First-principles data

indium gallium zinc oxide (InGaZnO₄) in P2/m, V_O–V_O complex, Ga and Zn ordered in rows, charge +1, spin 1/2, on the O site with 3 In and 1 Zn at a mean 2.12 Å and the O site with 3 In and 1 Zn at a mean 2.12 Å, about C2h symmetry; HSE (remark: this charge is never the stable one); summed spin population Σρ(Ga) 0.02 electrons; summed spin population Σρ(In) 0.45 electrons; summed spin population Σρ(O) 0.38 electrons; summed spin population Σρ(Zn) 0.15 electrons